Simulation summary

amorphous Zr32Ta27Al26Hf15 oxide
functional: r²SCAN+rVV10
remark: a learned potential made the glass
harmonic heat capacity (500 K): 0.456 J/(g K)
harmonic heat capacity (600 K): 0.474 J/(g K)

amorphous Al62Ba20Si18 oxynitride with 34% N
functional: r²SCAN+rVV10
remark: a learned potential made the glass
harmonic heat capacity (500 K): 0.689 J/(g K)
harmonic heat capacity (600 K): 0.724 J/(g K)

amorphous Ge20Te58S22
functional: r²SCAN+rVV10
remark: a learned potential made the glass
harmonic heat capacity (500 K): 0.256 J/(g K)
harmonic heat capacity (600 K): 0.257 J/(g K)

glassy Al33.1La3.1Si3.1O60.6
functional: r²SCAN+rVV10
remark: a learned potential made the glass
harmonic heat capacity (500 K): 0.869 J/(g K)
harmonic heat capacity (600 K): 0.915 J/(g K)

glassy GeTeSe (atomic ratio Ge:Te:Se = 40:37:23)
functional: r²SCAN+rVV10
remark: a learned potential made the glass
harmonic heat capacity (500 K): 0.260 J/(g K)
harmonic heat capacity (600 K): 0.262 J/(g K)

amorphous Si54Ca35La11 oxide
functional: r²SCAN+rVV10
remark: a learned potential made the glass
harmonic heat capacity (500 K): 0.780 J/(g K)
harmonic heat capacity (600 K): 0.818 J/(g K)

amorphous W36Nb31Ta28Pb5 oxide
functional: r²SCAN+rVV10
remark: a learned potential made the glass; the cells have voids
harmonic heat capacity (500 K): 0.397 J/(g K)
harmonic heat capacity (600 K): 0.412 J/(g K)

glassy Si–Ca–B–O–N (24.7 at.% Si, 10.9 at.% Ca, 6.3 at.% B, 35.5 at.% O and 22.7 at.% N)
functional: r²SCAN+rVV10
remark: a learned potential made the glass
harmonic heat capacity (500 K): 0.951 J/(g K)
harmonic heat capacity (600 K): 1.01 J/(g K)